| crystal | symmetry | theory | shear elastic modulus [GPa] | E-modulus [GPa] |
|---|---|---|---|---|
| cubic CaSn3 | Pm-3m | r²SCAN | 26 | 67 |
| tetragonal Mg3Ta5Au4 | P4/mmm | GGA-PBEsol | 43 | 117 |
| tetragonal CaLaPt | P4/mmm | r²SCAN | 21 | 55 |
| orthorhombic AlTeI | Pnma | r2SCAN+rVV10 | 7 | 18 |